Computed values

At the PET-OMAD-S (machine-learned potential) level, a (110)-oriented surface of Ag2ScLi2 [C2/m] (film 6.9 angstroms in thickness) shows a γ_surf of 1.02 J/m^2.

At the RPBE level, a (0001)-oriented surface of Ru3Re [P63/mmc] (film 4.3 angstroms in thickness) (remark: doubtful: it includes the strain energy of another functional's geometry) shows a γ_surf of 2.54 J/m^2.